First-principles data

formula & space group & system & functional & result \\
\hline
AgFeKF$_6$ & C2, no. 5 & - & HSE06 hybrid DFT & lattice parameter a 5.815 Å; unit-cell parameter b 9.568 Å; c 5.540 Å \\
InAgSiSe$_4$ & I$\bar{4}$, no. 82 & Cd$_\text{Ag}$ center, 20% Cd doping & r2SCAN meta-GGA & lattice parameter a 5.778 Å; c 11.03 Å; average bond length at the dopant site (4 nearest neighbors) 2.684 Å; atomic volume change ΔΩ/Ω$_0$ 0.958 % \\
Pt5S4Se6 & P3m1 & Nb substituting for Pt (site 4 of 5), 5% Nb & r²SCAN+D3(BJ) & lattice parameter a 3.650 Å; c 26.36 Å; average bond length at the dopant site (6 nearest neighbors) 2.546 Å; atomic volume change ΔΩ/Ω$_0$ 1.500 % \\
AlMo$_2$W & P4$_2$/mmc, no. 131 & Re$_\text{W}$ center, sublattice concentration 1/8 & r2SCAN meta-GGA & lattice parameter a 4.929 Å; c 4.992 Å; average bond length at the dopant site (14 nearest neighbors) 2.871 Å; atomic volume change ΔΩ/Ω$_0$ -0.308 % \\
Si$_6$C$_5$Ge & Pm, no. 6 & P$_\text{C}$ center (site 5 of 5), 5% P doping & r2SCAN meta-GGA & lattice parameter a 5.673 Å; unit-cell parameter b 3.187 Å; c 7.976 Å; average bond length at the dopant site (4 nearest neighbors) 2.219 Å; atomic volume change ΔΩ/Ω$_0$ 2.368 % \\
L12 Cu$_3$Au & Pm$\bar{3}$m, no. 221 & Sb$_\text{Cu}$ center, sublattice concentration 1/24 & r2SCAN meta-GGA & lattice parameter a 3.771 Å; average bond length at the dopant site (12 nearest neighbors) 2.758 Å; atomic volume change ΔΩ/Ω$_0$ 3.082 % \\
Ni$_{11}$CoFe$_2$Mn$_2$ & Pmmm, no. 47 & - & DFT (PBEsol) & lattice parameter a 3.491 Å; unit-cell parameter b 6.983 Å; c 7.032 Å \\
Fe3Pt2Ni5 & P4/mmm & Co substituting for Ni (site 2 of 3), 20% Co & DFT (PBEsol) & lattice parameter a 2.583 Å; c 17.63 Å; average bond length at the dopant site (12 nearest neighbors) 2.561 Å; atomic volume change ΔΩ/Ω$_0$ 0.111 % \\
Mg2PN3 & Cmc21 & Pb substituting for P, 1 in 8 & r2SCAN meta-GGA & lattice parameter a 9.837 Å; unit-cell parameter b 5.679 Å; c 4.835 Å; average bond length at the dopant site (4 nearest neighbors) 2.097 Å; atomic volume change ΔΩ/Ω$_0$ 4.393 % \\
Ga$_2$In$_3$Sc$_3$N$_8$ & Cm, no. 8 & - & r2SCAN meta-GGA & lattice parameter a 9.962 Å; unit-cell parameter b 4.541 Å; c 9.145 Å \\
BiPt$_2$Te$_3$ & P$\bar{3}$m1, no. 164 & Sn$_\text{Bi}$ center, sublattice concentration 1/6 & r2SCAN meta-GGA & lattice parameter a 8.151 Å; c 5.411 Å; average bond length at the dopant site (3 nearest neighbors) 2.758 Å; atomic volume change ΔΩ/Ω$_0$ -0.386 % \\
SrPdZnGe2 & I-4m2 & - & r2SCAN meta-GGA & lattice parameter a 4.310 Å; c 10.64 Å \\
RhZrMg$_2$ & P4mm, no. 99 & - & r2SCAN meta-GGA & lattice parameter a 3.250 Å; c 7.373 Å \\
AlIn$_5$NP$_5$ & P1, no. 1 & - & r2SCAN meta-GGA & lattice parameter a 4.008 Å; unit-cell parameter b 6.964 Å; c 10.65 Å \\
In$_6$NAs$_5$ & Cm, no. 8 & Sb$_\text{As}$ center (site 2 of 3), sublattice concentration 1/15 & r2SCAN meta-GGA & lattice parameter a 7.248 Å; unit-cell parameter b 12.63 Å; c 7.249 Å; average bond length at the dopant site (4 nearest neighbors) 2.769 Å; atomic volume change ΔΩ/Ω$_0$ 1.256 % \\
Zr4RhGe & I422 & - & r2SCAN meta-GGA & lattice parameter a 6.603 Å; c 5.455 Å \\